Calculated properties

GGA-PBE gives NbCu2 in P6422 (at 4.5 GPa) a D(E) averaged from about 0.2 eV below to about 0.2 eV above EF of 0.652 states/eV per atom. r²SCAN gives Ga2Fe3Mo3C2 in #115 a D(E) averaged from about 0.2 eV below to about 0.2 eV above EF of 0.687 states/eV per atom, a spin polarisation of the electronic states near the Fermi level of -26.47 % and a largest local spin magnetic moment μ_spin of 2.385 μ_B. GGA-PBE gives ReMoTe4 in #187 a D(E) averaged from about 0.2 eV below to about 0.2 eV above EF of 0.554 states/eV per atom and a spin polarisation of the electronic states near the Fermi level of 28.07 %. GGA-PBEsol predicts that alpha-Ti in P63/mmc has a D(E) averaged from about 0.2 eV below to about 0.2 eV above EF of 1.049 states/eV per atom.